| formula | system | method | remark | ε(+1/0) − E_VBM, 4H-SiC [eV] |
|---|---|---|---|---|
| V_Si near the interface of SiO2 on the polar faces of 4H-SiC, model 4 | SiC side of interface 2 between C-face 4H-SiC(000-1) and SiO2, depth 1.3 Å, site with bonds to 4 C | TASK | one site in one model; a metastable level in HSE06; the defect moves or rebonds away from this site; includes a wider rearrangement of the stack; its rebonding leaves an atom further out short of a bond; not converged with the cell's size; the same calculation in HSE06 missed its lab check | 2.30 |